{"compound": "K2NaNpBr6", "space_group": "P21/c", "method": "r2SCAN+U", "mean atomic volume [Å3/atom]": 34}